Calculated properties

1. YPdAuIn (F-43m), (110) facet, d_slab = 9.6 Å: hybrid DFT (HSE06) density of states within about 0.2 eV of the Fermi level 0.503 states/eV per atom
2. Y2Fe3Al (P63/mmc), (10-10) facet, d_slab = 4.5 Å: PBEsol+SOC density of states within about 0.2 eV of the Fermi level 1.078 states/eV per atom, largest spin moment on one atom 2.429 μB, largest orbital moment on one atom, in size 0.074 μB
3. B19 VPt (Pmma): hybrid DFT (HSE06) density of states within about 0.2 eV of the Fermi level 0.768 states/eV per atom, mean Fermi velocity 4.286 10⁵ m/s
4. Ru2PtAg (R3m), (11-20) facet, d_slab = 6.8 Å: r2SCAN+SOC density of states within about 0.2 eV of the Fermi level 1.081 states/eV per atom